Simulation summary

## monoclinic Sr$_2$TlInCl$_2$Br$_4$ (Pm)
DFT-PBEsol results
bulk modulus: 13 GPa